Relaxed structures from a DFT study of Al(CH3)2Cl adsorbed on Al-terminated RuAl(100) precovered with 2.5 Me-amd per nm²

They can include metastable forms and reference structures, such as a clean host or a free molecule. Learned potentials proposed many of the starting structures, and made any amorphous part.

A slab (Al73C18ClH42N8Ru54), relaxed in rev-vdW-DF2 with the first 72 atoms held:
196
Lattice="12.6974 0 0 0 12.6974 0 0 0 30" pbc="T T F"
Al 0 0 6
Al 4.233 0 6
Al 8.465 0 6
Al 2.116 2.116 6
Al 6.349 2.116 6
Al 10.581 2.116 6
Al 0 4.233 6
Al 4.233 4.233 6
Al 8.465 4.233 6
Al 2.116 6.349 6
Al 6.349 6.349 6
Al 10.581 6.349 6
Al 0 8.465 6
Al 4.233 8.465 6
Al 8.465 8.465 6
Al 2.116 10.581 6
Al 6.349 10.581 6
Al 10.581 10.581 6
Ru 2.116 0 7.496
Ru 6.349 0 7.496
Ru 10.581 0 7.496
Ru 0 2.116 7.496
Ru 4.233 2.116 7.496
Ru 8.465 2.116 7.496
Ru 2.116 4.233 7.496
Ru 6.349 4.233 7.496
Ru 10.581 4.233 7.496
Ru 0 6.349 7.496
Ru 4.233 6.349 7.496
Ru 8.465 6.349 7.496
Ru 2.116 8.465 7.496
Ru 6.349 8.465 7.496
Ru 10.581 8.465 7.496
Ru 0 10.581 7.496
Ru 4.233 10.581 7.496
Ru 8.465 10.581 7.496
Al 0 0 8.993
Al 4.233 0 8.993
Al 8.465 0 8.993
Al 2.116 2.116 8.993
Al 6.349 2.116 8.993
Al 10.581 2.116 8.993
Al 0 4.233 8.993
Al 4.233 4.233 8.993
Al 8.465 4.233 8.993
Al 2.116 6.349 8.993
Al 6.349 6.349 8.993
Al 10.581 6.349 8.993
Al 0 8.465 8.993
Al 4.233 8.465 8.993
Al 8.465 8.465 8.993
Al 2.116 10.581 8.993
Al 6.349 10.581 8.993
Al 10.581 10.581 8.993
Ru 2.116 0 10.489
Ru 6.349 0 10.489
Ru 10.581 0 10.489
Ru 0 2.116 10.489
Ru 4.233 2.116 10.489
Ru 8.465 2.116 10.489
Ru 2.116 4.233 10.489
Ru 6.349 4.233 10.489
Ru 10.581 4.233 10.489
Ru 0 6.349 10.489
Ru 4.233 6.349 10.489
Ru 8.465 6.349 10.489
Ru 2.116 8.465 10.489
Ru 6.349 8.465 10.489
Ru 10.581 8.465 10.489
Ru 0 10.581 10.489
Ru 4.233 10.581 10.489
Ru 8.465 10.581 10.489
Al 4.231 0.005 11.949
Al 2.118 2.12 11.941
Al 2.123 6.355 11.948
Al 2.111 10.573 11.943
Al 6.353 2.138 11.998
Al 10.575 2.136 11.973
Al 4.256 4.239 12.005
Al 8.445 4.229 11.977
Al 12.688 4.213 11.957
Al 6.353 6.321 11.983
Al 10.584 6.37 11.967
Al 0.007 8.449 11.979
Al 4.226 8.45 11.963
Al 8.477 8.466 11.952
Al 6.36 10.59 11.952
Al 10.571 10.597 11.981
Al 8.466 12.694 11.953
Al 12.687 12.682 11.961
Ru 10.603 0.032 13.509
Ru 4.247 2.123 13.519
Ru 8.469 2.12 13.513
Ru 12.667 2.086 13.519
Ru 2.065 4.23 13.496
Ru 10.62 4.269 13.521
Ru 8.503 6.345 13.507
Ru 12.675 6.314 13.506
Ru 4.242 6.352 13.542
Ru 2.132 8.468 13.52
Ru 6.339 8.511 13.475
Ru 10.606 8.502 13.527
Ru 4.247 10.561 13.493
Ru 8.461 10.576 13.544
Ru 12.679 10.556 13.516
Ru 2.081 12.691 13.473
Ru 6.338 12.656 13.519
Ru 6.321 4.22 13.976
Al 2.093 2.098 14.691
Al 2.087 6.356 14.701
Al 8.475 8.458 14.729
Al 2.118 10.589 14.707
Al 4.191 12.684 14.723
Al 8.492 12.693 14.71
Al 8.592 4.228 14.773
Al 6.389 6.508 14.759
Al 6.367 1.943 14.897
Al 10.598 2.157 14.924
Al 4.023 4.223 14.906
Al 10.643 6.432 14.948
Al 0.012 8.424 14.899
Al 4.259 8.487 14.926
Al 6.311 10.55 14.949
Al 10.607 10.647 14.931
Al 12.671 12.645 14.925
Al 12.666 4.165 14.952
Al 6.023 4.25 16.524
N 12.658 8.221 16.85
N 10.704 2.38 16.876
N 12.482 3.91 16.908
N 10.85 6.74 16.9
N 4.542 8.576 16.882
N 6.023 10.395 16.899
N 10.743 10.94 16.888
N 12.595 12.379 16.883
H 1.444 1.08 17.036
H 8.911 1.328 16.969
H 3.139 7.044 17.047
H 1.838 9.122 16.958
H 8.839 10.093 17.008
H 7.037 12.214 17.024
H 3.377 3.139 17.051
H 9.369 5.29 17.099
H 1.095 5.518 17.131
C 3.954 4.072 17.151
H 3.26 4.913 17.244
Cl 6.337 2.084 17.354
C 11.617 3.101 17.54
C 11.725 7.539 17.526
C 5.314 9.453 17.54
C 11.694 11.628 17.538
C 0.968 8.951 17.61
C 0.938 0.336 17.671
C 9.694 1.674 17.658
C 9.884 6.034 17.725
C 3.911 7.52 17.671
C 9.687 10.308 17.677
C 6.511 11.521 17.694
C 0.65 4.725 17.753
H 6.959 6.378 17.849
H 0.612 9.937 17.944
H 4.625 6.736 17.963
H 1.72 12.325 18.01
H 4.44 3.984 18.138
C 6.731 5.321 18.064
H 9.107 6.702 18.132
H 10.001 9.35 18.125
H 10.09 0.786 18.177
H 1.474 4.148 18.203
H 5.685 12.089 18.155
H 9.193 2.325 18.394
H 7.657 4.855 18.438
H 1.324 8.391 18.488
H 9.312 10.964 18.478
H 7.219 11.234 18.487
H 0.546 0.868 18.55
H 0.095 5.221 18.562
H 10.345 5.49 18.565
H 3.417 7.897 18.579
H 6.008 5.293 18.896
C 11.668 7.676 19.039
C 11.675 3.005 19.053
C 5.373 9.361 19.051
C 11.767 11.565 19.056
H 11.255 2.06 19.411
H 0.01 3.08 19.416
H 10.654 7.524 19.424
H 5.524 8.318 19.363
H 12.008 8.667 19.357
H 0.109 11.492 19.398
H 11.1 3.814 19.534
H 12.32 6.939 19.535
H 4.428 9.704 19.505
H 6.181 9.961 19.474
H 11.217 10.709 19.457
H 11.345 12.472 19.518

A slab (Al73C18ClH42N8Ru54), relaxed in rev-vdW-DF2 with the first 72 atoms held:
196
Lattice="12.6974 0 0 0 12.6974 0 0 0 30" pbc="T T F"
Al 0 0 6
Al 4.233 0 6
Al 8.465 0 6
Al 2.116 2.116 6
Al 6.349 2.116 6
Al 10.581 2.116 6
Al 0 4.233 6
Al 4.233 4.233 6
Al 8.465 4.233 6
Al 2.116 6.349 6
Al 6.349 6.349 6
Al 10.581 6.349 6
Al 0 8.465 6
Al 4.233 8.465 6
Al 8.465 8.465 6
Al 2.116 10.581 6
Al 6.349 10.581 6
Al 10.581 10.581 6
Ru 2.116 0 7.496
Ru 6.349 0 7.496
Ru 10.581 0 7.496
Ru 0 2.116 7.496
Ru 4.233 2.116 7.496
Ru 8.465 2.116 7.496
Ru 2.116 4.233 7.496
Ru 6.349 4.233 7.496
Ru 10.581 4.233 7.496
Ru 0 6.349 7.496
Ru 4.233 6.349 7.496
Ru 8.465 6.349 7.496
Ru 2.116 8.465 7.496
Ru 6.349 8.465 7.496
Ru 10.581 8.465 7.496
Ru 0 10.581 7.496
Ru 4.233 10.581 7.496
Ru 8.465 10.581 7.496
Al 0 0 8.993
Al 4.233 0 8.993
Al 8.465 0 8.993
Al 2.116 2.116 8.993
Al 6.349 2.116 8.993
Al 10.581 2.116 8.993
Al 0 4.233 8.993
Al 4.233 4.233 8.993
Al 8.465 4.233 8.993
Al 2.116 6.349 8.993
Al 6.349 6.349 8.993
Al 10.581 6.349 8.993
Al 0 8.465 8.993
Al 4.233 8.465 8.993
Al 8.465 8.465 8.993
Al 2.116 10.581 8.993
Al 6.349 10.581 8.993
Al 10.581 10.581 8.993
Ru 2.116 0 10.489
Ru 6.349 0 10.489
Ru 10.581 0 10.489
Ru 0 2.116 10.489
Ru 4.233 2.116 10.489
Ru 8.465 2.116 10.489
Ru 2.116 4.233 10.489
Ru 6.349 4.233 10.489
Ru 10.581 4.233 10.489
Ru 0 6.349 10.489
Ru 4.233 6.349 10.489
Ru 8.465 6.349 10.489
Ru 2.116 8.465 10.489
Ru 6.349 8.465 10.489
Ru 10.581 8.465 10.489
Ru 0 10.581 10.489
Ru 4.233 10.581 10.489
Ru 8.465 10.581 10.489
Al -0.001 4.226 11.944
Al 10.59 6.339 11.945
Al 6.341 6.356 11.945
Al 0.009 8.469 11.945
Al 8.453 8.473 11.95
Al 8.467 0.027 12.001
Al 2.119 2.135 11.959
Al 6.369 2.115 11.969
Al 10.559 2.099 12.008
Al 4.226 4.218 11.964
Al 8.464 4.21 11.975
Al 2.125 6.366 11.965
Al 4.243 8.45 11.982
Al 2.112 10.599 11.98
Al 6.346 10.577 11.954
Al 10.59 10.598 11.97
Al 4.23 12.676 11.969
Al 12.686 12.691 11.958
Ru 2.14 0.036 13.514
Ru 6.325 0 13.497
Ru 0.046 2.115 13.505
Ru 4.187 2.085 13.509
Ru 6.321 4.228 13.487
Ru 10.58 4.214 13.523
Ru 2.138 4.266 13.52
Ru 0.036 6.349 13.486
Ru 4.208 6.321 13.513
Ru 8.475 6.406 13.491
Ru 2.138 8.495 13.52
Ru 6.356 8.46 13.546
Ru 10.572 8.478 13.48
Ru 8.485 10.549 13.499
Ru 4.213 10.55 13.523
Ru 12.695 10.574 13.523
Ru 10.559 12.677 13.57
Ru 8.478 2.11 13.938
Al 0.026 4.24 14.714
Al 8.432 4.392 14.749
Al 6.322 6.342 14.709
Al 10.616 6.359 14.722
Al 12.696 8.456 14.711
Al 6.34 10.582 14.716
Al 0.021 12.682 14.711
Al 6.214 2.111 14.752
Al 10.758 2.088 14.903
Al 4.204 4.193 14.913
Al 2.146 6.41 14.934
Al 4.214 8.406 14.93
Al 8.507 8.505 14.945
Al 10.572 10.537 14.946
Al 2.13 10.634 14.914
Al 8.413 12.529 14.883
Al 4.201 12.634 14.941
Al 2.148 2.184 14.954
Al 8.701 2.152 16.5
H 11.728 2.018 16.853
N 2.312 2.471 16.911
N 4.087 4 16.864
N 2.217 6.713 16.892
N 4.092 8.121 16.886
N 8.859 8.531 16.887
N 10.379 10.329 16.908
N 2.268 10.845 16.865
N 4.02 12.402 16.898
H 5.978 4.856 17.008
H 0.562 5.44 17.025
H 7.937 6.657 16.956
H 6.016 8.928 16.998
H 0.45 9.834 17.009
H 1.005 0.858 17.145
H 5.324 1.324 17.109
H 11.808 11.841 17.116
C 10.703 2.26 17.179
Cl 8.165 12.665 17.288
C 3.158 3.309 17.534
C 3.136 7.446 17.543
C 9.607 9.437 17.545
C 3.178 11.571 17.529
H 10.746 3.292 17.566
C 5.064 4.78 17.617
C 4.877 0.537 17.737
C 1.135 6.12 17.675
C 8.387 7.376 17.657
C 5.165 8.734 17.669
C 1.307 10.085 17.652
C 11.074 11.309 17.741
C 1.44 1.664 17.759
H 4.718 5.806 17.809
H 10.525 1.57 18.021
H 8.005 4.224 18.024
H 0.416 6.88 18.041
H 1.719 9.139 18.028
C 7.929 3.125 18.061
H 4.872 9.699 18.114
H 0.608 2.241 18.197
H 6.873 2.865 18.221
H 9.215 6.85 18.167
H 10.384 12.061 18.151
H 5.711 12.675 18.189
H 7.623 7.627 18.41
H 4.315 1.041 18.537
H 1.488 5.534 18.537
H 5.529 8.075 18.474
H 0.922 10.658 18.508
H 1.987 1.181 18.583
H 5.357 4.312 18.566
H 11.616 10.843 18.575
H 8.491 2.784 18.948
C 3.054 3.473 19.04
C 3.258 11.451 19.042
C 3.105 7.496 19.064
C 9.59 9.456 19.059
H 2.024 3.333 19.386
H 3.385 4.467 19.353
H 3.574 8.407 19.448
H 2.925 10.466 19.383
H 9.483 10.487 19.421
H 4.281 11.61 19.401
H 3.652 6.643 19.5
H 2.08 7.453 19.45
H 8.768 8.865 19.471
H 10.533 9.058 19.473
H 2.618 12.197 19.543
H 3.682 2.74 19.575

A slab (Al73C18ClH42N8Ru54), relaxed in rev-vdW-DF2 with the first 72 atoms held:
196
Lattice="12.6974 0 0 0 12.6974 0 0 0 30" pbc="T T F"
Al 0 0 6
Al 4.233 0 6
Al 8.465 0 6
Al 2.116 2.116 6
Al 6.349 2.116 6
Al 10.581 2.116 6
Al 0 4.233 6
Al 4.233 4.233 6
Al 8.465 4.233 6
Al 2.116 6.349 6
Al 6.349 6.349 6
Al 10.581 6.349 6
Al 0 8.465 6
Al 4.233 8.465 6
Al 8.465 8.465 6
Al 2.116 10.581 6
Al 6.349 10.581 6
Al 10.581 10.581 6
Ru 2.116 0 7.496
Ru 6.349 0 7.496
Ru 10.581 0 7.496
Ru 0 2.116 7.496
Ru 4.233 2.116 7.496
Ru 8.465 2.116 7.496
Ru 2.116 4.233 7.496
Ru 6.349 4.233 7.496
Ru 10.581 4.233 7.496
Ru 0 6.349 7.496
Ru 4.233 6.349 7.496
Ru 8.465 6.349 7.496
Ru 2.116 8.465 7.496
Ru 6.349 8.465 7.496
Ru 10.581 8.465 7.496
Ru 0 10.581 7.496
Ru 4.233 10.581 7.496
Ru 8.465 10.581 7.496
Al 0 0 8.993
Al 4.233 0 8.993
Al 8.465 0 8.993
Al 2.116 2.116 8.993
Al 6.349 2.116 8.993
Al 10.581 2.116 8.993
Al 0 4.233 8.993
Al 4.233 4.233 8.993
Al 8.465 4.233 8.993
Al 2.116 6.349 8.993
Al 6.349 6.349 8.993
Al 10.581 6.349 8.993
Al 0 8.465 8.993
Al 4.233 8.465 8.993
Al 8.465 8.465 8.993
Al 2.116 10.581 8.993
Al 6.349 10.581 8.993
Al 10.581 10.581 8.993
Ru 2.116 0 10.489
Ru 6.349 0 10.489
Ru 10.581 0 10.489
Ru 0 2.116 10.489
Ru 4.233 2.116 10.489
Ru 8.465 2.116 10.489
Ru 2.116 4.233 10.489
Ru 6.349 4.233 10.489
Ru 10.581 4.233 10.489
Ru 0 6.349 10.489
Ru 4.233 6.349 10.489
Ru 8.465 6.349 10.489
Ru 2.116 8.465 10.489
Ru 6.349 8.465 10.489
Ru 10.581 8.465 10.489
Ru 0 10.581 10.489
Ru 4.233 10.581 10.489
Ru 8.465 10.581 10.489
Al 10.558 6.336 11.949
Al 8.455 8.44 11.947
Al 4.234 8.463 11.949
Al 4.232 0.012 11.959
Al 8.465 0.001 11.957
Al 2.127 2.114 11.96
Al 6.348 2.122 11.97
Al 10.578 2.12 11.952
Al 0.001 4.23 11.962
Al 4.239 4.23 11.969
Al 8.469 4.227 11.99
Al 2.115 6.349 11.957
Al 6.346 6.352 11.988
Al 0.013 8.493 11.962
Al 2.099 10.576 11.994
Al 6.346 10.585 11.959
Al 10.61 10.593 11.96
Al 12.693 12.681 11.992
Ru 6.377 0.017 13.527
Ru 8.441 2.086 13.508
Ru 0.003 2.166 13.514
Ru 4.274 2.159 13.537
Ru 6.351 4.235 13.522
Ru 10.579 4.24 13.543
Ru 2.134 4.258 13.526
Ru 0.004 6.32 13.469
Ru 4.202 6.326 13.495
Ru 2.11 8.447 13.518
Ru 6.359 8.465 13.533
Ru 10.588 8.468 13.451
Ru 4.281 10.584 13.511
Ru 8.437 10.583 13.464
Ru 2.104 12.681 13.525
Ru 10.564 12.691 13.515
Ru 8.427 6.308 13.578
Ru 0.019 10.596 13.889
Al 4.249 0.025 14.712
Al 2.145 2.128 14.714
Al 10.548 2.123 14.711
Al 10.582 6.365 14.729
Al 4.243 8.43 14.703
Al 8.484 8.463 14.724
Al 12.68 8.339 14.766
Al 10.458 10.562 14.755
Al 12.663 0.175 14.851
Al 6.389 2.149 14.947
Al 8.427 4.159 14.947
Al 0.036 4.278 14.931
Al 4.266 4.281 14.942
Al 2.079 6.329 14.93
Al 6.274 6.322 14.934
Al 2.299 10.542 14.868
Al 6.392 10.617 14.925
Al 8.445 12.655 14.932
Al 0.258 10.819 16.427
N 6.654 2.226 16.904
N 8.33 3.87 16.903
N 0.169 4.527 16.877
N 4.368 4.552 16.894
N 6.002 6.238 16.885
N 1.671 6.325 16.872
N 6.664 10.716 16.87
N 8.472 12.204 16.869
H 2.626 3.417 17.022
H 7.09 8.014 17.029
H 12.083 0.802 17.111
H 9.889 1.015 17.109
H 4.928 1.067 17.104
H 9.559 5.55 17.122
H 3.242 7.675 17.104
H 2.96 9.894 17.089
H 11.625 2.865 17.159
H 5.027 9.441 17.157
C 2.192 10.664 17.221
C 0.131 0.015 17.277
H 2.692 11.637 17.33
H 1.118 0.491 17.365
C 7.572 2.965 17.544
C 5.208 5.375 17.538
C 0.789 5.545 17.504
C 7.699 11.309 17.493
C 9.527 0.133 17.661
C 5.809 1.346 17.705
C 12.413 3.415 17.699
C 3.411 3.795 17.696
C 9.206 4.7 17.727
C 6.767 7.192 17.686
C 2.38 7.309 17.684
C 5.563 10.239 17.696
Cl 11.749 9.499 17.796
H 10.384 12.16 17.824
H 0.538 2.699 17.883
H 1.754 8.175 17.947
H 4.838 11.05 17.884
H 6.32 0.413 17.99
H 10.093 4.157 18.082
H 7.673 6.758 18.137
H 3.856 2.928 18.207
H 1.739 10.427 18.204
H 12.576 12.303 18.276
H 2.909 4.419 18.453
H 6.162 7.639 18.49
H 9.167 0.477 18.642
H 5.435 1.829 18.622
H 8.692 5.115 18.609
H 2.772 6.872 18.617
H 12.009 3.704 18.681
H 5.866 9.833 18.671
C 0.447 5.851 18.949
C 8.042 10.919 18.919
C 7.792 2.767 19.032
C 5.256 5.345 19.053
H 0.493 6.932 19.128
H 9.131 10.905 19.052
H 12.125 5.526 19.185
H 7.673 9.914 19.151
H 8.859 2.842 19.278
H 7.436 1.79 19.372
H 4.955 4.368 19.446
H 6.266 5.566 19.418
H 4.585 6.101 19.495
H 7.27 3.534 19.625
H 1.13 5.361 19.663
H 7.62 11.614 19.663

A slab (Al73C18ClH42N8Ru54), relaxed in rev-vdW-DF2 with the first 72 atoms held:
196
Lattice="12.6974 0 0 0 12.6974 0 0 0 30" pbc="T T F"
Al 0 0 6
Al 4.233 0 6
Al 8.465 0 6
Al 2.116 2.116 6
Al 6.349 2.116 6
Al 10.581 2.116 6
Al 0 4.233 6
Al 4.233 4.233 6
Al 8.465 4.233 6
Al 2.116 6.349 6
Al 6.349 6.349 6
Al 10.581 6.349 6
Al 0 8.465 6
Al 4.233 8.465 6
Al 8.465 8.465 6
Al 2.116 10.581 6
Al 6.349 10.581 6
Al 10.581 10.581 6
Ru 2.116 0 7.496
Ru 6.349 0 7.496
Ru 10.581 0 7.496
Ru 0 2.116 7.496
Ru 4.233 2.116 7.496
Ru 8.465 2.116 7.496
Ru 2.116 4.233 7.496
Ru 6.349 4.233 7.496
Ru 10.581 4.233 7.496
Ru 0 6.349 7.496
Ru 4.233 6.349 7.496
Ru 8.465 6.349 7.496
Ru 2.116 8.465 7.496
Ru 6.349 8.465 7.496
Ru 10.581 8.465 7.496
Ru 0 10.581 7.496
Ru 4.233 10.581 7.496
Ru 8.465 10.581 7.496
Al 0 0 8.993
Al 4.233 0 8.993
Al 8.465 0 8.993
Al 2.116 2.116 8.993
Al 6.349 2.116 8.993
Al 10.581 2.116 8.993
Al 0 4.233 8.993
Al 4.233 4.233 8.993
Al 8.465 4.233 8.993
Al 2.116 6.349 8.993
Al 6.349 6.349 8.993
Al 10.581 6.349 8.993
Al 0 8.465 8.993
Al 4.233 8.465 8.993
Al 8.465 8.465 8.993
Al 2.116 10.581 8.993
Al 6.349 10.581 8.993
Al 10.581 10.581 8.993
Ru 2.116 0 10.489
Ru 6.349 0 10.489
Ru 10.581 0 10.489
Ru 0 2.116 10.489
Ru 4.233 2.116 10.489
Ru 8.465 2.116 10.489
Ru 2.116 4.233 10.489
Ru 6.349 4.233 10.489
Ru 10.581 4.233 10.489
Ru 0 6.349 10.489
Ru 4.233 6.349 10.489
Ru 8.465 6.349 10.489
Ru 2.116 8.465 10.489
Ru 6.349 8.465 10.489
Ru 10.581 8.465 10.489
Ru 0 10.581 10.489
Ru 4.233 10.581 10.489
Ru 8.465 10.581 10.489
Al 0.012 4.257 11.949
Al 10.608 6.357 11.947
Al 10.584 10.578 11.947
Al -0.001 0 11.956
Al 8.467 0.02 11.993
Al 2.126 2.115 11.964
Al 6.367 2.121 12.001
Al 10.553 2.106 11.961
Al 4.23 4.234 11.955
Al 8.453 4.204 11.961
Al 2.122 6.343 11.99
Al 6.346 6.344 11.959
Al 4.226 8.464 11.97
Al 8.46 8.472 11.954
Al 12.693 8.468 11.987
Al 2.117 10.575 11.969
Al 6.335 10.582 11.958
Al 4.233 12.688 11.96
Ru 6.364 0.014 13.52
Ru 10.589 0.002 13.509
Ru 0.033 2.112 13.463
Ru 4.192 2.112 13.528
Ru 2.108 4.233 13.543
Ru 6.353 4.239 13.522
Ru 10.579 4.225 13.459
Ru 4.263 6.371 13.509
Ru 8.463 6.391 13.456
Ru 6.329 8.438 13.526
Ru 2.112 8.463 13.52
Ru 10.578 8.459 13.533
Ru 4.189 10.538 13.535
Ru 8.46 10.536 13.501
Ru 0.018 10.611 13.495
Ru 2.088 12.68 13.525
Ru 0.04 6.387 13.576
Ru 8.45 2.097 13.938
Al 12.685 4.231 14.73
Al 4.224 4.266 14.713
Al 8.481 4.384 14.736
Al 10.584 6.336 14.724
Al 6.324 10.569 14.711
Al 10.608 10.575 14.706
Al 4.218 12.663 14.713
Al 10.718 2.118 14.753
Al 0.014 0.034 14.924
Al 2.072 2.078 14.933
Al 6.175 2.123 14.908
Al 2.188 6.387 14.944
Al 6.394 6.367 14.929
Al 4.198 8.424 14.944
Al 8.425 8.434 14.925
Al 0.025 8.541 14.932
Al 2.065 10.548 14.94
Al 8.487 12.514 14.88
Al 8.247 2.105 16.487
N 0.016 0.424 16.867
N 1.796 1.95 16.88
N 6.833 6.358 16.871
N 2.461 6.498 16.9
N 4.112 8.167 16.903
N 8.293 8.192 16.87
N 0.102 8.821 16.881
N 1.798 10.446 16.893
H 10.984 7.799 17.018
H 2.919 12.197 17.026
H 5.309 4.958 17.098
H 0.754 5.309 17.113
H 5.264 9.9 17.102
H 9.424 9.942 17.102
H 11.4 11.512 17.08
C 6.245 2.017 17.217
H 5.441 2.758 17.161
H 3.429 3.225 17.158
H 5.804 1.01 17.258
Cl 8.442 12.605 17.317
C 0.793 1.305 17.505
C 7.691 7.169 17.502
C 3.364 7.258 17.543
C 0.97 9.608 17.536
C 2.879 2.45 17.715
H 9.272 4.236 17.691
C 6.175 5.329 17.669
C 1.6 5.656 17.726
C 11.812 8.098 17.68
C 4.984 9.019 17.704
C 8.741 9.312 17.692
C 2.552 11.404 17.697
C 11.769 12.359 17.68
H 10.385 2.875 17.754
C 9.314 3.14 17.833
H 6.828 4.467 17.876
H 10.887 0.242 17.987
H 3.599 1.647 17.954
H 5.917 8.513 17.994
H 7.89 9.954 17.982
H 2.119 4.767 18.111
H 12.208 7.18 18.145
H 6.702 2.181 18.212
H 3.425 10.965 18.201
H 11.382 8.727 18.474
H 1.928 11.894 18.46
H 5.799 5.714 18.628
H 1.181 6.198 18.59
H 9.269 9.02 18.611
H 4.497 9.393 18.618
H 12.246 11.943 18.582
H 2.554 2.892 18.669
H 8.993 2.917 18.866
C 0.515 1.616 18.964
C 8.022 6.91 18.961
C 3.546 7.047 19.035
C 1.002 9.553 19.051
H 12.167 1.413 19.218
H 0.705 2.677 19.169
H 7.918 5.848 19.207
H 9.057 7.2 19.176
H 3.47 5.981 19.284
H 4.518 7.406 19.384
H 0.772 8.542 19.409
H 1.983 9.843 19.442
H 0.255 10.227 19.502
H 1.148 1.028 19.649
H 7.371 7.481 19.646
H 2.772 7.569 19.618

A slab (Al73C18ClH42N8Ru54), relaxed in rev-vdW-DF2 with the first 72 atoms held:
196
Lattice="12.6974 0 0 0 12.6974 0 0 0 30" pbc="T T F"
Al 0 0 6
Al 4.233 0 6
Al 8.465 0 6
Al 2.116 2.116 6
Al 6.349 2.116 6
Al 10.581 2.116 6
Al 0 4.233 6
Al 4.233 4.233 6
Al 8.465 4.233 6
Al 2.116 6.349 6
Al 6.349 6.349 6
Al 10.581 6.349 6
Al 0 8.465 6
Al 4.233 8.465 6
Al 8.465 8.465 6
Al 2.116 10.581 6
Al 6.349 10.581 6
Al 10.581 10.581 6
Ru 2.116 0 7.496
Ru 6.349 0 7.496
Ru 10.581 0 7.496
Ru 0 2.116 7.496
Ru 4.233 2.116 7.496
Ru 8.465 2.116 7.496
Ru 2.116 4.233 7.496
Ru 6.349 4.233 7.496
Ru 10.581 4.233 7.496
Ru 0 6.349 7.496
Ru 4.233 6.349 7.496
Ru 8.465 6.349 7.496
Ru 2.116 8.465 7.496
Ru 6.349 8.465 7.496
Ru 10.581 8.465 7.496
Ru 0 10.581 7.496
Ru 4.233 10.581 7.496
Ru 8.465 10.581 7.496
Al 0 0 8.993
Al 4.233 0 8.993
Al 8.465 0 8.993
Al 2.116 2.116 8.993
Al 6.349 2.116 8.993
Al 10.581 2.116 8.993
Al 0 4.233 8.993
Al 4.233 4.233 8.993
Al 8.465 4.233 8.993
Al 2.116 6.349 8.993
Al 6.349 6.349 8.993
Al 10.581 6.349 8.993
Al 0 8.465 8.993
Al 4.233 8.465 8.993
Al 8.465 8.465 8.993
Al 2.116 10.581 8.993
Al 6.349 10.581 8.993
Al 10.581 10.581 8.993
Ru 2.116 0 10.489
Ru 6.349 0 10.489
Ru 10.581 0 10.489
Ru 0 2.116 10.489
Ru 4.233 2.116 10.489
Ru 8.465 2.116 10.489
Ru 2.116 4.233 10.489
Ru 6.349 4.233 10.489
Ru 10.581 4.233 10.489
Ru 0 6.349 10.489
Ru 4.233 6.349 10.489
Ru 8.465 6.349 10.489
Ru 2.116 8.465 10.489
Ru 6.349 8.465 10.489
Ru 10.581 8.465 10.489
Ru 0 10.581 10.489
Ru 4.233 10.581 10.489
Ru 8.465 10.581 10.489
Al 2.116 2.116 11.946
Al 8.465 8.465 11.944
Al 8.464 0.012 11.959
Al 6.364 2.105 11.983
Al 10.567 2.127 11.983
Al 4.231 4.244 11.96
Al 8.467 4.221 11.958
Al 12.688 4.234 11.964
Al 6.349 6.337 11.959
Al 10.592 6.346 11.963
Al 2.115 6.36 11.96
Al 0.016 8.454 11.983
Al 4.216 8.476 11.983
Al 2.118 10.57 11.96
Al 6.338 10.584 11.963
Al 10.581 10.594 11.96
Al 0.001 12.686 11.962
Al 4.242 12.695 11.965
Ru 2.148 0.003 13.505
Ru 10.587 0.032 13.541
Ru 4.245 2.108 13.499
Ru 12.684 2.125 13.503
Ru 2.084 4.229 13.505
Ru 6.343 4.201 13.538
Ru 10.599 4.251 13.533
Ru 12.68 6.328 13.535
Ru 4.238 6.38 13.538
Ru 8.496 6.352 13.499
Ru 6.335 8.473 13.496
Ru 10.595 8.457 13.499
Ru 4.251 10.6 13.536
Ru 8.433 10.579 13.5
Ru 12.692 10.55 13.542
Ru 6.331 12.678 13.534
Ru 8.465 2.116 13.573
Ru 2.117 8.465 13.577
Al 0.027 0.002 14.743
Al 2.117 2.116 14.734
Al 4.206 4.232 14.739
Al 8.483 4.243 14.73
Al 2.101 6.338 14.734
Al 6.375 6.35 14.736
Al 8.464 8.465 14.726
Al 2.135 10.593 14.736
Al 10.553 10.581 14.74
Al 8.446 12.686 14.733
Al 4.269 0.03 14.936
Al 6.318 2.058 14.945
Al 10.611 2.176 14.946
Al 12.661 4.203 14.938
Al 10.614 6.375 14.926
Al 12.669 8.402 14.939
Al 4.263 8.523 14.946
Al 6.314 10.552 14.935
N 4.385 0.29 16.886
N 6.023 1.972 16.902
N 10.885 2.284 16.905
N 12.538 3.952 16.895
N 10.687 6.663 16.88
N 12.354 8.316 16.903
N 4.58 8.592 16.9
N 6.238 10.254 16.884
H 9.206 1.064 17.113
H 7.669 3.234 17.123
H 9.627 4.884 17.12
H 0.923 5.723 17.098
H 3.346 11.19 17.099
H 7.284 12.04 17.14
H 2.881 7.411 17.162
H 1.346 9.513 17.165
C 5.093 1.23 17.528
C 11.809 3.027 17.536
C 11.377 7.62 17.512
C 5.554 9.286 17.512
C 10.081 1.365 17.711
C 6.789 2.92 17.708
C 0.691 4.829 17.698
C 9.799 5.819 17.678
C 3.804 7.655 17.713
C 0.416 9.268 17.703
C 7.117 11.099 17.691
C 3.545 12.1 17.689
H 8.811 6.284 17.86
H 4.332 6.699 17.893
H 12.574 10.219 17.873
H 8.109 10.642 17.873
H 2.567 12.553 17.944
H 10.625 0.44 17.979
H 6.219 3.838 17.951
H 1.652 4.356 17.979
H 9.698 1.832 18.634
H 7.162 2.478 18.647
H 0.191 5.182 18.616
H 10.242 5.537 18.649
H 4.033 11.774 18.62
H 3.507 8.086 18.684
H 0.726 8.841 18.685
H 6.669 11.368 18.662
C 11.016 7.96 18.943
C 5.928 8.931 18.936
C 4.819 1.486 18.996
C 12.055 2.8 19.014
H 5.761 7.864 19.127
H 11.154 9.032 19.132
H 6.987 9.148 19.124
H 4.934 2.551 19.233
H 9.968 7.717 19.153
H 3.802 1.185 19.27
H 11.836 1.766 19.299
H 0.403 3.007 19.273
H 0.466 12.191 19.358
H 5.515 0.928 19.645
H 11.423 3.457 19.636
H 11.637 7.41 19.67
H 5.333 9.492 19.674
H 11.617 11.628 20.048
C 12.676 11.824 20.275
Al 0.897 10.262 20.997
Cl 3.032 10.349 21.01
H 0.013 12.647 21.01
H 0.55 7.804 21.657
H 11.738 8.716 21.923
C 0.136 8.767 21.992
H 0.403 8.868 23.057
